Compound & Space group & Method & Linear-response MFA antiferromagnetic transition temperature T_N [K] \\
\hline
tetragonal SrLaFeO₄ & #107 & r²SCAN linear response, mean field & 856 \\